Relaxed structures from a DFT study of S on As's site at the Al core of the 90° Shockley partial in AlAs (F-43m)

They can include metastable forms and reference structures, such as a clean host or a free molecule. Learned potentials proposed many of the starting structures, and made any amorphous part.

The defect in the dipole's cell (Al288As287S, charge -1), relaxed in r2SCAN:
576
Lattice="19.6482 -19.728 0.0167 22.0094 19.728 -0.0284 0 0 16.0645" pbc="T T T"
As 20.432 -16.854 0.017
Al 22.726 -16.023 0.018
As 15.677 -13.561 0.016
As 22.63 -13.563 0.012
Al 18.001 -12.738 0.016
As 10.99 -10.267 0.024
As 17.977 -10.271 0.012
As 24.892 -10.26 0.005
Al 20.301 -9.451 0.011
Al 13.319 -9.421 0.01
As 20.342 -6.988 0.011
As 27.212 -7.019 0.004
Al 15.718 -6.152 0.007
Al 22.665 -6.158 0.009
Al 29.521 -6.236 0.02
Al 8.608 -6.132 0.014
As 29.557 -3.793 0.01
As 36.258 -3.762 -0.003
As 8.517 -3.673 0.015
As 22.799 -3.696 0.007
Al 3.811 -2.866 0.012
Al 18.218 -2.871 0.01
Al 25.131 -2.865 0.004
As 18.565 -0.425 0.013
Al 1.101 0.416 0.017
Al 7.913 0.412 0.031
Al 20.899 0.422 0.005
As 35.467 2.822 0.007
As 21.195 2.875 0.003
Al 23.533 3.708 0.005
Al 37.781 3.695 -0.006
Al 16.689 3.761 0.003
As 30.654 6.116 0.021
As 16.752 6.199 0.007
As 23.638 6.169 0.003
Al 19.051 7.008 0.002
Al 25.973 6.979 0.008
Al 32.993 6.962 0.007
As 12.152 9.427 -0.009
As 26.001 9.448 0.002
As 19.064 9.459 0.004
Al 14.46 10.217 0.012
Al 21.366 10.286 -0.003
Al 28.329 10.272 0.009
As 14.433 12.651 0.038
As 21.322 12.744 -0.008
As 28.3 12.741 -0.005
Al 16.707 13.519 -0.005
Al 23.628 13.567 -0.01
As 23.513 16.026 -0.02
Al 18.867 16.844 -0.02
Al 31.857 -3.022 0.133
As 3.44 -0.418 0.07
Al 30.648 3.625 0.062
Al 14.01 0.615 0.256
As 32.259 -0.65 0.427
Al 11.674 0.646 1.313
As 12.258 -3.529 1.87
As 34.744 -0.527 1.931
As 10.964 2.92 1.947
As 16.973 -16.848 2.022
Al 19.28 -16.019 2.025
As 19.173 -13.558 2.022
As 26.067 -13.53 1.999
Al 14.475 -12.765 2.026
Al 21.482 -12.735 2.019
As 14.476 -10.275 2.018
As 21.453 -10.276 2.017
As 28.338 -10.277 2.001
Al 16.814 -9.451 2.022
Al 30.65 -9.506 2.013
Al 9.83 -9.404 2.036
Al 23.76 -9.444 2.016
As 30.639 -7.077 2.021
As 16.86 -6.979 2.025
As 23.793 -6.988 2.015
As 9.843 -6.9 2.023
Al 19.2 -6.161 2.021
Al 26.105 -6.171 2.013
Al 12.185 -6.045 1.97
As 5.031 -3.673 2.029
As 19.338 -3.698 2.025
As 26.21 -3.714 2.015
Al 21.685 -2.859 2.015
Al 28.528 -2.907 2.027
Al 35.145 -2.927 2.021
Al 7.349 -2.792 2.046
Al 14.72 -2.836 1.992
As 28.847 -0.453 2.003
As 22.033 -0.41 2.002
Al 24.406 0.416 1.967
Al 39.328 0.422 1.982
As 4.227 2.874 2.006
As 17.764 2.87 2.011
As 24.702 2.872 1.999
Al 34.206 3.563 2.022
Al 20.075 3.708 2.014
Al 27.081 3.659 2.013
Al 6.491 3.752 1.973
Al 13.229 3.807 1.97
As 27.148 6.139 2.008
As 34.154 6.076 2.006
As 13.293 6.235 2.007
As 20.177 6.167 2.01
Al 29.495 6.949 2.042
Al 8.713 7.015 1.962
Al 15.605 6.994 2.013
Al 22.491 6.999 2.011
As 15.61 9.433 2.024
As 29.518 9.445 2.017
As 22.522 9.462 2.007
Al 17.905 10.265 2.01
Al 24.841 10.288 2.007
As 17.862 12.716 2.007
As 24.81 12.754 2.001
Al 20.151 13.556 2
Al 27.13 13.59 2.003
As 20.036 16.01 1.987
Al 22.32 16.85 1.986
As 22.005 19.305 1.989
Al 32.939 -6.297 2.076
As 32.919 -3.884 2.138
As 15.246 -0.435 2.087
Al 4.626 0.428 2.056
Al 17.537 0.414 2.052
As 31.781 2.782 2.095
As 7.007 -0.349 2.159
Al 31.174 0.375 2.286
S 11.84 -0.381 3.712
Al 11.195 -2.758 3.937
Al 35.866 0.388 3.901
As 20.442 -16.85 4.032
Al 22.738 -16.019 4.033
As 15.682 -13.563 4.029
As 22.632 -13.562 4.027
Al 18.005 -12.74 4.029
Al 24.929 -12.734 4.02
As 10.991 -10.278 4.035
As 17.983 -10.275 4.026
As 24.892 -10.283 4.021
Al 20.305 -9.453 4.025
Al 27.196 -9.475 4.012
Al 13.312 -9.406 4.017
As 20.348 -6.993 4.024
As 27.198 -7.036 4.021
As 13.338 -6.906 3.997
Al 29.507 -6.271 4.025
Al 22.667 -6.157 4.023
Al 15.703 -6.132 4.032
Al 8.692 -6.004 4.034
As 29.524 -3.853 4.033
As 36.285 -3.759 4.029
As 15.809 -3.664 4.044
As 22.797 -3.7 4.021
As 8.722 -3.46 4.035
Al 3.792 -2.872 4.028
Al 18.195 -2.858 4.029
Al 25.123 -2.868 4.026
As 3.451 -0.42 4.025
As 25.438 -0.42 4.008
As 38.234 -0.417 3.989
Al 1.127 0.423 4.009
Al 14.095 0.419 4.046
Al 20.914 0.422 4.03
As 28.221 2.826 4.042
As 35.47 2.844 4.018
As 14.309 2.872 3.967
As 21.21 2.876 4.015
As 7.575 2.996 4.006
Al 16.628 3.688 4.009
Al 23.549 3.706 4.009
Al 37.789 3.697 4
Al 9.861 3.796 3.97
As 16.718 6.144 4.019
As 9.861 6.232 3.965
As 23.653 6.174 4.011
Al 32.991 6.948 4.016
Al 12.158 7.026 4.011
Al 19.025 6.976 4.016
Al 25.987 6.997 4.011
As 19.051 9.432 4.014
As 12.152 9.457 4.016
As 26.027 9.476 4.01
Al 14.465 10.225 4.037
Al 21.354 10.271 4.014
Al 28.36 10.32 4.017
As 21.314 12.731 4.007
As 28.367 12.817 4.006
Al 16.718 13.522 4.022
Al 23.619 13.559 4.006
As 23.501 16.017 3.996
Al 18.887 16.855 3.997
Al 31.795 -3.038 4.138
As 18.565 -0.414 4.088
Al 27.791 0.365 4.054
Al 30.633 3.587 4.112
As 30.654 6.089 4.066
As 14.445 12.656 4.062
Al 8.056 0.591 4.223
As 31.588 -0.643 4.443
Al 10.376 0.578 5.351
As 10.996 2.904 5.927
As 16.968 -16.847 6.042
Al 19.28 -16.022 6.043
As 19.171 -13.56 6.04
As 26.068 -13.525 6.039
Al 14.506 -12.73 6.034
Al 21.482 -12.738 6.037
As 14.488 -10.252 6.022
As 21.45 -10.278 6.035
As 28.343 -10.272 6.02
Al 30.651 -9.484 6.039
Al 9.828 -9.408 6.04
Al 16.824 -9.446 6.032
Al 23.757 -9.447 6.027
As 30.645 -7.051 6.043
As 16.867 -6.982 6.028
As 23.786 -6.993 6.032
As 9.84 -6.905 6.039
Al 19.204 -6.165 6.03
Al 26.099 -6.181 6.029
Al 12.183 -6.057 6.014
As 5.017 -3.696 6.025
As 19.336 -3.707 6.027
As 26.196 -3.734 6.035
As 12.249 -3.543 6.022
Al 21.677 -2.867 6.025
Al 28.496 -2.885 6.019
Al 35.145 -2.926 6.029
Al 7.324 -2.797 6.04
As 28.995 -0.512 5.963
As 34.925 -0.463 5.961
As 22.011 -0.419 6.03
Al 24.336 0.429 6.01
Al 39.363 0.427 5.988
As 4.219 2.88 6.029
As 17.74 2.866 6.023
As 24.68 2.882 6.023
Al 13.273 3.735 5.997
Al 20.064 3.695 6.018
Al 27.045 3.698 6.021
Al 34.274 3.672 6.041
Al 6.49 3.755 6.035
As 34.193 6.148 6.026
As 13.291 6.18 6.003
As 20.172 6.158 6.022
As 27.132 6.168 6.026
Al 8.717 7.014 5.985
Al 15.597 6.977 6.029
Al 22.49 6.989 6.018
Al 29.48 6.97 6.047
As 15.609 9.421 6.041
As 22.52 9.452 6.019
As 29.512 9.459 6.029
Al 17.908 10.247 6.024
Al 24.839 10.277 6.017
As 17.875 12.695 6.019
As 24.805 12.741 6.011
Al 20.159 13.554 6.017
Al 27.123 13.573 6.01
As 20.05 16.013 6.007
Al 22.335 16.856 6.01
As 22.057 19.317 6.009
Al 32.949 -6.275 6.086
As 32.922 -3.845 6.137
Al 14.674 -2.802 6.068
As 6.78 -0.393 6.087
Al 4.493 0.422 6.061
Al 17.361 0.424 6.071
As 31.944 2.796 6.133
As 14.949 -0.35 6.187
Al 32.643 0.403 6.331
As 10.247 -0.408 7.659
Al 27.8 0.385 7.883
Al 35.994 0.397 7.936
As 15.679 -13.553 8.048
As 22.636 -13.558 8.045
Al 18.004 -12.735 8.049
Al 24.925 -12.698 8.035
As 17.977 -10.27 8.045
As 24.901 -10.251 8.035
Al 20.3 -9.451 8.043
Al 13.316 -9.428 8.031
Al 27.211 -9.45 8.027
As 20.337 -6.989 8.044
As 27.231 -7.001 8.035
As 13.358 -6.944 8.006
Al 15.713 -6.152 8.035
Al 22.658 -6.16 8.038
Al 29.54 -6.204 8.046
As 29.595 -3.752 8.037
As 36.287 -3.793 8.022
As 15.846 -3.693 8.035
As 22.777 -3.702 8.04
Al 3.822 -2.864 8.049
Al 18.209 -2.871 8.037
Al 25.1 -2.861 8.022
Al 10.833 -2.789 7.951
As 18.555 -0.427 8.026
As 25.432 -0.413 8.011
As 38.302 -0.432 8.013
Al 20.882 0.424 8.018
As 28.209 2.84 8.017
As 35.481 2.834 8.047
As 7.631 2.88 8.016
As 21.191 2.875 8.031
As 14.409 3.014 8.024
Al 23.529 3.709 8.028
Al 37.798 3.709 8.029
Al 9.888 3.752 7.952
Al 16.694 3.763 8.037
As 9.861 6.196 7.978
As 16.757 6.201 8.037
As 23.635 6.171 8.032
Al 12.162 6.989 8.013
Al 19.055 7.008 8.033
Al 25.968 6.986 8.035
Al 32.98 6.957 8.03
As 12.156 9.424 8.016
As 19.068 9.458 8.035
As 26 9.453 8.032
Al 14.46 10.223 8.049
Al 21.371 10.284 8.029
Al 28.328 10.274 8.038
As 21.328 12.742 8.026
As 28.3 12.743 8.026
Al 16.723 13.492 8.025
Al 23.635 13.567 8.024
As 23.524 16.026 8.017
Al 18.892 16.831 8.019
As 20.442 -16.852 8.053
Al 22.736 -16.019 8.053
As 10.984 -10.271 8.053
Al 8.608 -6.129 8.052
As 8.519 -3.669 8.053
As 3.478 -0.414 8.111
Al 1.14 0.422 8.068
Al 7.947 0.411 8.064
Al 30.616 3.593 8.087
As 30.646 6.094 8.051
As 14.434 12.663 8.081
Al 31.911 -3.019 8.198
Al 13.971 0.622 8.305
As 32.457 -0.61 8.666
Al 11.651 0.61 9.403
As 34.739 -0.61 9.788
As 12.256 -3.578 9.896
As 28.765 -0.463 9.943
As 26.069 -13.525 10.027
As 14.468 -10.276 10.047
As 21.451 -10.276 10.048
As 28.341 -10.284 10.028
Al 30.655 -9.522 10.039
Al 23.759 -9.447 10.046
As 30.642 -7.094 10.039
As 23.787 -6.992 10.044
Al 26.1 -6.18 10.039
Al 12.186 -6.066 9.989
As 26.187 -3.722 10.03
Al 35.143 -3.036 10.036
Al 21.659 -2.863 10.044
Al 28.498 -2.924 10.031
Al 14.698 -2.819 10.026
As 21.961 -0.41 10.045
Al 24.305 0.432 10.007
Al 39.344 0.433 10.03
As 4.234 2.87 10.039
As 10.969 2.931 9.959
As 17.769 2.869 10.044
As 24.677 2.88 10.037
Al 34.186 3.572 10.044
Al 20.074 3.707 10.047
Al 27.054 3.676 10.033
Al 6.492 3.758 10.004
Al 13.235 3.799 10.008
As 34.142 6.078 10.033
As 13.298 6.231 10.038
As 20.179 6.166 10.044
As 27.134 6.151 10.043
Al 8.719 7.006 9.988
Al 15.608 6.991 10.045
Al 22.492 6.999 10.042
As 29.513 9.442 10.045
As 22.523 9.461 10.041
Al 17.91 10.259 10.045
Al 24.841 10.288 10.04
As 17.869 12.71 10.046
As 24.813 12.753 10.036
Al 20.159 13.549 10.036
Al 27.132 13.59 10.038
As 20.046 16.006 10.029
Al 22.33 16.849 10.024
As 22.017 19.305 10.031
As 16.983 -16.841 10.057
Al 19.292 -16.014 10.06
As 19.175 -13.556 10.055
Al 14.469 -12.765 10.055
Al 21.485 -12.735 10.052
Al 16.807 -9.452 10.053
Al 9.825 -9.408 10.065
As 16.849 -6.98 10.057
As 9.839 -6.911 10.056
Al 32.935 -6.308 10.128
Al 19.189 -6.163 10.052
As 5.038 -3.672 10.065
As 19.317 -3.7 10.059
Al 7.359 -2.795 10.097
As 15.268 -0.426 10.104
Al 4.667 0.427 10.097
Al 17.542 0.411 10.074
As 31.749 2.77 10.143
Al 29.484 6.95 10.063
As 15.615 9.43 10.053
As 32.889 -3.878 10.234
As 7.055 -0.343 10.209
Al 31.025 0.39 10.379
As 11.788 -0.393 11.716
Al 27.695 0.396 11.942
Al 35.732 0.403 11.936
Al 27.191 -9.499 12.042
As 27.183 -7.062 12.046
As 13.333 -6.912 12.03
Al 29.499 -6.34 12.047
As 29.478 -3.926 12.022
As 22.778 -3.704 12.048
Al 25.1 -2.878 12.037
Al 11.192 -2.764 11.965
As 25.377 -0.421 12.025
As 38.124 -0.422 11.964
Al 1.131 0.422 12.047
As 14.325 2.863 12
As 35.449 2.854 12.033
As 7.567 3.009 12.037
Al 16.625 3.689 12.042
Al 23.537 3.712 12.048
Al 37.787 3.696 12.026
Al 9.863 3.787 11.989
As 16.725 6.145 12.05
As 9.861 6.227 11.996
As 23.647 6.177 12.049
Al 12.159 7.017 12.041
Al 19.028 6.977 12.05
Al 25.98 6.998 12.049
Al 32.986 6.951 12.049
As 12.151 9.449 12.046
As 26.022 9.473 12.046
Al 21.357 10.27 12.048
Al 28.354 10.312 12.048
As 21.316 12.73 12.045
As 28.36 12.802 12.039
Al 23.621 13.557 12.041
As 23.503 16.015 12.034
Al 18.872 16.852 12.022
As 20.446 -16.852 12.066
Al 22.743 -16.023 12.066
As 15.672 -13.564 12.06
As 22.631 -13.568 12.059
Al 17.999 -12.742 12.06
Al 24.928 -12.741 12.051
As 10.988 -10.279 12.066
As 17.976 -10.278 12.057
As 24.885 -10.292 12.051
Al 20.299 -9.456 12.056
Al 13.311 -9.406 12.051
As 20.338 -6.995 12.054
Al 22.658 -6.163 12.05
Al 15.693 -6.128 12.064
Al 8.681 -6.017 12.068
As 36.271 -3.761 12.076
As 15.795 -3.659 12.076
As 8.714 -3.498 12.074
Al 3.794 -2.874 12.062
Al 18.18 -2.855 12.066
As 3.458 -0.421 12.053
As 18.554 -0.412 12.13
Al 14.084 0.394 12.072
Al 20.892 0.424 12.085
As 28.203 2.832 12.062
As 21.202 2.877 12.055
Al 30.615 3.619 12.144
As 30.642 6.108 12.093
As 19.053 9.434 12.051
Al 14.467 10.209 12.067
As 14.448 12.638 12.097
Al 16.716 13.513 12.058
Al 31.698 -3.054 12.231
Al 8.051 0.614 12.314
As 31.165 -0.633 12.672
Al 10.371 0.609 13.427
As 28.898 -0.625 13.809
Al 28.468 -3.044 14.028
As 34.803 -0.458 13.981
Al 39.281 0.417 13.997
As 10.984 2.937 13.977
Al 13.269 3.733 14.013
As 13.293 6.181 14.037
Al 8.718 7.001 14.018
As 24.801 12.736 14.047
Al 20.153 13.56 14.048
Al 27.119 13.564 14.042
As 20.035 16.021 14.035
Al 22.321 16.859 14.037
As 22 19.317 14.016
As 16.954 -16.851 14.065
Al 19.271 -16.028 14.07
As 19.163 -13.566 14.07
As 26.064 -13.525 14.074
Al 14.505 -12.725 14.071
Al 21.475 -12.745 14.067
As 21.442 -10.285 14.065
As 28.339 -10.285 14.054
As 14.486 -10.246 14.059
Al 23.75 -9.459 14.058
Al 30.648 -9.502 14.072
Al 9.828 -9.413 14.074
Al 16.822 -9.443 14.065
As 30.634 -7.072 14.078
As 16.866 -6.978 14.059
As 23.772 -7.006 14.06
As 9.839 -6.916 14.071
Al 32.938 -6.3 14.111
Al 19.203 -6.162 14.064
Al 26.085 -6.213 14.057
Al 12.183 -6.066 14.058
As 26.151 -3.762 14.051
As 5.008 -3.707 14.06
As 19.338 -3.703 14.061
As 12.244 -3.575 14.06
Al 21.681 -2.866 14.063
Al 35.101 -2.919 14.066
Al 7.316 -2.817 14.059
Al 14.658 -2.801 14.101
As 6.75 -0.417 14.131
As 22.023 -0.417 14.076
Al 4.478 0.415 14.099
Al 17.369 0.422 14.12
Al 24.352 0.433 14.06
As 31.932 2.839 14.145
As 4.218 2.875 14.065
As 17.74 2.866 14.059
As 24.677 2.884 14.06
Al 20.06 3.697 14.058
Al 27.04 3.691 14.055
Al 34.269 3.681 14.079
Al 6.485 3.758 14.065
As 20.171 6.159 14.058
As 27.133 6.161 14.061
As 34.194 6.155 14.056
Al 15.598 6.974 14.057
Al 22.487 6.99 14.056
Al 29.477 6.977 14.085
As 15.612 9.414 14.072
As 22.518 9.452 14.055
As 29.509 9.46 14.062
Al 17.906 10.253 14.058
Al 24.837 10.273 14.054
As 17.869 12.703 14.06
As 32.893 -3.872 14.162
As 14.98 -0.354 14.223
Al 32.518 0.431 14.37
As 10.21 -0.407 15.746
Al 10.829 -2.787 15.962
As 25.566 -0.42 15.999
As 38.235 -0.426 16.03
Al 27.972 0.395 15.982
Al 35.882 0.353 16.043
As 28.251 2.848 16.035
As 7.625 2.88 16.047
Al 9.879 3.759 15.99
As 9.858 6.2 16.025
Al 12.159 6.992 16.043
Al 24.918 -12.706 16.07
Al 27.202 -9.464 16.06
As 13.36 -6.935 16.055
As 15.854 -3.694 16.062
As 14.398 3.014 16.055
